First-principles data

Task: estimate the GFN1-xTB (tight binding) result for ordered Ga<sub>0.75</sub>Al<sub>0.25</sub>As (Pm) (+2% equibiaxial strain in (001), other strain components zero).
Answer: strain energy E<sub>s</sub> 7.322 meV atom⁻¹ and mean in-plane stress (negative in compression) 2.413 GPa

Task: estimate the rigid-ion Morse (force field) result for ordered SrZr<sub>0.5</sub>Ti<sub>0.5</sub>O<sub>3</sub> (I4/m) (+0.75% (100) biaxial strain).
Answer: strain energy E<sub>s</sub> 1.455 meV atom⁻¹ and mean in-plane stress (negative in compression) 2.351 GPa

Q: What does MACE-MPA-0+D3(BJ) (machine-learned potential) give for Cu2HgSiSe4 (I-4) (-0.8% biaxial strain in the (001) plane)?
A: The strain energy E<sub>s</sub> is 0.455 meV atom⁻¹ and the mean in-plane stress (negative in compression) is -0.413 GPa.

Task: estimate the MACE-MPA-0 (machine-learned potential) result for O6 Ru1 Sr2 Zr1 (P4/mbm) (uniaxial strain ∥ [110]: +1%).
Answer: strain energy E<sub>s</sub> 0.774 meV atom⁻¹ and stress along the uniaxial loading direction (positive for tension) 1.824 GPa

Task: estimate the GFN1-xTB (tight binding) result for Al1 As3 Ga2 (P3m1) (+0.8% (0001) biaxial strain).
Answer: strain energy E<sub>s</sub> 1.058 meV atom⁻¹ and mean in-plane stress (negative in compression) 0.893 GPa

Task: estimate the PET-MAD-S 1.6 (machine-learned potential) result for Ta3NbO10 (Pm) (+1.6% biaxial strain in the (001) plane, other dimensions held).
Answer: strain energy E<sub>s</sub> 7.804 meV atom⁻¹ and mean in-plane stress (negative in compression) 5.406 GPa

Q: What does PET-OMat-S (machine-learned potential) give for ordered NaMnAs<sub>0.5</sub>Sb<sub>0.5</sub> (P4mm) (uniaxial strain ∥ [110]: -1.2%) (remark: doubtful: it relaxed to a cell whose proportions differ from the given one's by over 8%)?
A: The strain energy E<sub>s</sub> is 0.544 meV atom⁻¹ and the stress along the uniaxial loading direction (positive for tension) is -0.741 GPa.

Task: estimate the LDA result for rutile TiO2 (P42/mnm) (+2.25% biaxial strain in the (001) plane).
Answer: strain energy E<sub>s</sub> 11.89 meV atom⁻¹ and mean in-plane stress (negative in compression) 8.389 GPa

Q: What does PBE give for SnGeSi4N8 (Pm) (+1.2% uniaxial strain along [100])?
A: The strain energy E<sub>s</sub> is 0.976 meV atom⁻¹ and the stress along the uniaxial loading direction (positive for tension) is 2.319 GPa.

Task: estimate the MACE-MPA-0+D3(BJ) (machine-learned potential) result for Mg1 O6 Zn5 (R3) (-1.5% (10-10) biaxial strain).
Answer: strain energy E<sub>s</sub> 2.884 meV atom⁻¹ and mean in-plane stress (negative in compression) -2.478 GPa

Q: What does PET-OMAD-S (machine-learned potential) give for Ti2NbC2N (I4mm) (-4.5% uniaxial strain along [100])?
A: The strain energy E<sub>s</sub> is 28.48 meV atom⁻¹ and the stress along the uniaxial loading direction (positive for tension) is -20.51 GPa.

Task: estimate the PET-OMAD-S+D3(BJ) (machine-learned potential) result for Mo2 Si6 W1 (C222) (uniaxial strain ∥ [001]: -1.6%).
Answer: strain energy E<sub>s</sub> 3.516 meV atom⁻¹ and stress along the uniaxial loading direction (positive for tension) -5.575 GPa

Task: estimate the PBEsol result for Ba1 Hf2 O6 Pb1 (P4/mmm) (strained +6.75% in shear between [110] and [001]).
Answer: strain energy E<sub>s</sub> 16.07 meV atom⁻¹ and τ 5.429 GPa

Q: What does PBEsol give for ordered Sn<sub>0.5</sub>Ge<sub>0.5</sub>O<sub>2</sub> (P2<sub>1</sub>/c) (+0.8% (001) biaxial strain)?
A: The strain energy E<sub>s</sub> is 1.660 meV atom⁻¹ and the mean in-plane stress (negative in compression) is 3.381 GPa.

Q: What does TPSS give for ordered In<sub>0.75</sub>Al<sub>0.25</sub>N (Cm) (-0.75% (001) biaxial strain)?
A: The strain energy E<sub>s</sub> is 1.337 meV atom⁻¹ and the mean in-plane stress (negative in compression) is -1.679 GPa.

Task: estimate the PET-OMAD-S (machine-learned potential) result for Hf2 N3 Ti1 (C2/m) (-3% uniaxial deformation along [001], cell otherwise fixed).
Answer: strain energy E<sub>s</sub> 14.45 meV atom⁻¹ and stress along the uniaxial loading direction (positive for tension) -14.88 GPa

Task: estimate the SevenNet-l3i5 (machine-learned potential) result for wurtzite copper(I) chloride (+1% equibiaxial strain in (0001), other strain components zero).
Answer: strain energy E<sub>s</sub> 1.316 meV atom⁻¹ and mean in-plane stress (negative in compression) 1.049 GPa

Q: What does PBE+D3(BJ) give for alpha-lead(II) oxide (P4/nmm) (-1% (001) biaxial strain)?
A: The strain energy E<sub>s</sub> is 1.449 meV atom⁻¹ and the mean in-plane stress (negative in compression) is -1.121 GPa.

Task: estimate the rigid-ion Morse (force field) result for BaCaTi2O6 (P4/mmm) (+4.5% biaxial strain in the (001) plane).
Answer: strain energy E<sub>s</sub> 34.13 meV atom⁻¹ and mean in-plane stress (negative in compression) 9.356 GPa

Task: estimate the PET-OMat-S (machine-learned potential) result for ordered Mg<sub>0.125</sub>Zn<sub>0.875</sub>S<sub>0.75</sub>Se<sub>0.25</sub> (P3m1) (-3% (0001) biaxial strain).
Answer: strain energy E<sub>s</sub> 16.59 meV atom⁻¹ and mean in-plane stress (negative in compression) -4.287 GPa

Q: What does SevenNet-0 (machine-learned potential) give for Ge2 Se1 Sn4 Te5 (P3m1) (-3% (0001) biaxial strain)?
A: The strain energy E<sub>s</sub> is 9.154 meV atom⁻¹ and the mean in-plane stress (negative in compression) is -1.665 GPa.

Task: estimate the PET-OMat-S+D3(BJ) (machine-learned potential) result for ordered CdSe<sub>0.5</sub>Te<sub>0.5</sub> (R3m) (+2.4% (0001) biaxial strain).
Answer: strain energy E<sub>s</sub> 8.224 meV atom⁻¹ and mean in-plane stress (negative in compression) 1.716 GPa

Q: What does revPBE+D3(BJ) give for F1 Sb1 Se2 Sr1 (P4/nmm) (+2.4% equibiaxial strain in (001), other strain components zero)?
A: The strain energy E<sub>s</sub> is 11.56 meV atom⁻¹ and the mean in-plane stress (negative in compression) is 3.063 GPa.

Q: What does PBEsol give for ordered Ge<sub>0.2</sub>Si<sub>0.8</sub>C (I-4) (-3% uniaxial deformation along [110], cell otherwise fixed) (remark: doubtful)?
A: The strain energy E<sub>s</sub> is 14.89 meV atom⁻¹.